Calculated properties

MACE-MPA-0 (machine-learned potential) run on SrTaO3 (space group Imma) finished: V/N = 13.3 Å³ per atom
DFT-r2SCAN run on SrMg2As2 (space group No. 139) finished: directional harmonic mean hole mass ⟨1/mh*⟩⁻¹ = 0.435 m_0
LDA (VWN) run on Y6InBiO2 (space group No. 225) finished: mean density of states in a window of roughly ±0.4 eV centred on EF = 0.860 states/eV per atom
r2SCAN+D3(BJ) run on Se5S3 (space group P1), at 6 GPa finished: wavenumber of the lowest-lying optical phonon at the Brillouin zone centre (negative if imaginary) = 40.79 1/cm